Simulation summary

## monoclinic hafnium(IV) oxide (P2_1/c), point defect V_{Hf}, q = -1, S = 1/2, approximately C1 symmetry
DD-PBE0 on HSE06 geometries results
remark: the state is in doubt
spin population summed over all Hf atoms: 0.00 electrons
spin population summed over all O atoms: 1.00 electrons